Computed values

| crystal | symmetry | system | functional | remark | result |
|---|---|---|---|---|---|
| monoclinic FeCoNi₂B₄ | Pm, #6 | - | SevenNet-l3i5 (machine-learned potential) | - | compression modulus 263 GPa |
| KScSn2O6 | Pmm2 | +1.5% biaxial strain in the (010) plane, other dimensions held | DFT-PBE | doubtful | direction-averaged hole mass mh (harmonic mean) 3.323 m₀; energy relative to the unstrained structure 3.823 meV per atom |
| cubic Cs₂KInI₆ | Fm-3m, #225 | - | DFT-r2SCAN | - | cell volume per atom 49 Å^3/atom |
| α-BeCl₂ | Ibam, #72 | under biaxial strain of -2% in the (100) plane | r²SCAN+D3(BJ) | doubtful | direction-averaged hole mass mh (harmonic mean) 2.918 m₀ |